DFT results

Formula  Symmetry  Case  Functional  Remark  Result
Ti3WGeSi7  P2  -  hybrid DFT (HSE06)  -  density of states N(E) averaged over approximately EF ± 0.4 eV 0.228 states/eV per atom
ordered Hf₀.₅Zr₀.₅Si  P4/mmm, no. 123  -  DFT (PBEsol)  -  volume per atom 18.8 Å^3/atom
Pd₂AuBi(110) surface  Fm3̄m, no. 225  slab thickness = 7.0 Å  HISS  doubtful: it includes the strain energy of another functional's geometry  surface energy γ 0.85 J/m^2
LaPdAuAg(112̄0) surface  R3m, no. 160  slab thickness = 9.2 Å  DFT (r2SCAN)  -  density of states N(E) averaged over approximately EF ± 0.2 eV 0.484 states/eV per atom
Ca₂H₃Br  P3̄m1, no. 164  -  hybrid DFT (HSE06)  -  computed minimum direct band gap 2.860 eV
AlB2-type scandium diboride  P6/mmm, no. 191  N at the B position, substituted fraction x = 1/16  HSE12  -  density of states N(E) averaged over approximately EF ± 0.4 eV 0.194 states/eV per atom
La₂Ni₂Zn  C2/m, no. 12  -  MACE-MPA-0 (machine-learned potential)  -  volume per atom 20.7 Å^3/atom
CuZn₃Ga(100) surface  Cmcm, no. 63  slab thickness = 6.4 Å  DFT (PBEsol)  doubtful  density of states N(E) averaged over approximately EF ± 0.2 eV 0.384 states/eV per atom
Mg5S4Te  I4/m  -  PET-OMAD-S (machine-learned potential)  -  Hill-averaged shear modulus GH 44.27 GPa; modulus of elasticity (Hill average) 108.3 GPa; elastic stiffness coefficient c11 127.0 GPa; elastic stiffness coefficient c12 37.16 GPa; elastic stiffness coefficient c13 33.40 GPa; elastic stiffness coefficient c33 124.2 GPa
Zr2ZnAl  I4/mmm  -  DFT (PBEsol)  -  Debye temperature ΘD from the average sound velocity 339.2 K
BaAs2O6  C2/c  Sn substituting for As (6-fold site), 1 in 8  hybrid DFT (HSE06)  -  computed largest eigenvalue gap in the neighborhood of the Fermi level 4.601 eV; computed energy gap between occupied and unoccupied states 0.000 eV; total spin moment per cell 1 Bohr magnetons; maximum site-projected spin moment 0.137 Bohr magnetons
Sc₃GaAl₂N₆  P3m1, no. 156  P at the N position (site 6 of 6), substituted fraction x = 1/18  rVV10  doubtful: it includes the strain energy of another functional's geometry  substitution energy 1.62 eV
FeIr₄Zn  -  (110)-oriented film, roughly 8 Å in thickness, outermost Fe sites occupied by Os  DFT (LDA)  -  WF 5.36 eV
CaInF₆  Fm3̄m, no. 225  -  DFT (PBEsol)  -  density of states N(E) averaged over approximately EF ± 0.2 eV 1.677 states/eV per atom; Hill-averaged shear modulus GH 13.56 GPa; modulus of elasticity (Hill average) 37.45 GPa; elastic stiffness coefficient c11 123.0 GPa; elastic stiffness coefficient c12 16.92 GPa; elastic stiffness coefficient c44 2.67 GPa
In₅AlP₆  R3, no. 146  -  DFT (r2SCAN)  -  harmonic average of the effective mass of holes over crystal directions 0.265 mₑ
Y₅Si₃  P6₃/mcm, no. 193  Ba at the Y position (15-fold site), substituted fraction x = 1/20  DFT (r2SCAN)  -  substitution energy 1.76 eV
FrLuSe2  R-3m  (11-20) surface, 8.2 Å film  HSE12s  doubtful: it includes the strain energy of another functional's geometry  surface energy γ 0.41 J/m^2
Ru₂Ni₃CuAl₆  P4mm, no. 99  neutral Ru vacancy (site 1 of 2), pure-element reservoirs, 48-atom supercell  DFT (r2SCAN)  doubtful  formation energy E_f 1.54 eV
Rb2MgHF3  Immm  -  hybrid DFT (HSE06)  -  a-axis length 4.096 angstrom; unit-cell edge length b 4.090 angstrom; c-axis lattice parameter 13.91 angstrom; ρ_calc 3.611 g/cm3; average nearest-neighbour interatomic distance 2.268 angstrom; shortest nearest-neighbor distance 1.997 angstrom
Ru₂InSn  P4/mmm, no. 123  neutral In vacancy, calculated in a cell of 32 atoms  DFT (r2SCAN)  doubtful  density of states N(E) averaged over approximately EF ± 0.4 eV 0.801 states/eV per atom
Ba₃Al₂Sn₃  P2₁/m, no. 11  neutral Ba vacancy (12-fold site), calculated in a cell of 32 atoms  DFT (r2SCAN)  -  total spin moment per cell 0.002 Bohr magnetons; maximum site-projected spin moment 0.012 Bohr magnetons
Ti₂TaIr(110) surface  P4/mmm, no. 123  slab thickness = 4.4 Å  DFT (PBEsol)  -  WF 4.33 eV
KTaS₅  P2₁/c, no. 14  neutral S vacancy (site 5 of 10), pure-element reservoirs, 56-atom supercell  r2SCAN+SOC  doubtful: it includes the strain energy of another functional's geometry  formation energy E_f 0.51 eV
ordered In₀.₂₅Ga₀.₇₅Sb  Pm3̄m, no. 221  -  DFT (PBEsol)  -  formation energy from the elements 0.04 eV/atom